Simulation summary

According to scalar-relativistic r2SCAN, an isolated neutral H–I atom pair (zero of energy at infinitely separated atoms, lowest electronic state obtained) (remark: not checked against measurements) has an interaction energy at a separation of 1.2 Å of -0.040 eV and an interaction energy at a separation of 1.3 Å of -1.809 eV.
According to PBE0-D3(BJ)//ωB97X-D3(BJ), the gas-phase dissociative ionization e⁻ + PbH2 → PbH + H⁺ + 2 e⁻ (remark: not checked against measurements) has a 0 K thermochemical threshold energy of 15.73 eV.
According to r2SCAN with HSE06 band edges, Mn<sub>Si</sub> in zinc-blende GeSi [F-43m, #216] (remark: a charge may not be stable; a further charge may be stable; this method missed its lab check) has a lowest stable charge state q of -2 e.
According to r2SCAN+rVV10, single-layer GeSe with the SnS-type structure (at -1% biaxial strain, in a form with the cell's two metals shifted opposite ways, on the polar form's lattice) (remark: not checked against measurements; the gap closes away from the polar form, so it's sensitive to the k-mesh) has a total-energy difference E − E(polar) of 222.15 meV per 4-atom cell.